Calculated properties

crystal; symmetry; system; theory; result; lab value
ScGaO3 (scandium gallium oxide); R-3; R-3-type order, 38% pairs of dissimilar atoms; MACE-MPA-0 (machine-learned potential); heat of formation -2.8 eV atom⁻¹; -
alpha-SnS; Pnma; -; r²SCAN+rVV10; electron band mass 0.27 m0; electron mass 0.45 m_e (density-of-states, approximate)